Computed values

MACE-MPA-0 (machine-learned potential) run on LaEuO3 in P3m1, trigonal finished: bulk elastic modulus = 102 GPa
PET-OMat-S (machine-learned potential) run on Ta2Ru3Co3 in Pmmm finished: bulk elastic modulus = 241 GPa
PET-MAD-S 1.6 (machine-learned potential) run on In3GaAsSb3 in Amm2, orthorhombic finished: bulk elastic modulus = 47 GPa
PET-MAD-S 1.6 (machine-learned potential) run on GeHf5N8 in Pm, monoclinic finished: bulk elastic modulus = 119 GPa
EAM (force field) run on Co3Fe in C2/m, monoclinic finished: bulk elastic modulus = 164 GPa
PET-OMat-S (machine-learned potential) run on L12 Ni3Ge in Pm-3m, cubic finished: bulk elastic modulus = 190 GPa
PET-OMAD-S (machine-learned potential) run on ZrNbC2 in P4/mmm, tetragonal finished: bulk elastic modulus = 248 GPa
PET-OMat-S (machine-learned potential) run on ZrTi3Si4 in Pm, monoclinic finished: bulk elastic modulus = 142 GPa